Computed values

compound & case & method & remark & result \\
\hline
BHCl(ads) on Cu(111) & - & RPBE//rev-vdW-DF2 & the same calculation in rev-vdW-DF2 missed its lab check & formation energy referenced to gas-phase BH3, HCl and H2 -0.85 eV \\
O interstitial in amorphous In-Ga-Zn-O (In:Ga:Zn = 2:1:2) & site with a peroxide configuration at q = 0, O–Zn = 1.95 Å and O–In = 2.14 Å on one O, O–In = 2.17 and 2.34 Å on the other, E_F at the CBM, referenced to ½O2 & DD-PBE0 & a learned potential made the glass; not checked against measurements, and a related check on crystals missed; a single hole may be bound too weakly; one site in one model & defect formation energy, q = -1 0.44 eV \\
ring fragment cyclo[C(CH2CH3)(SiCl)CHCHCHCH] adsorbed on the Si-terminated CoSi2(111) facet & - & rev-vdW-DF2 & this method missed its lab check & ΔE_form (ref. CH4(g), SiH4(g), HCl(g), H2(g)) 5.05 eV \\
SiH3(ads) on W(110) & - & r²SCAN+rVV10//rev-vdW-DF2 & the same calculation in rev-vdW-DF2 missed its lab check & ΔE_form (ref. SiH4(g) and H2(g)) -2.69 eV \\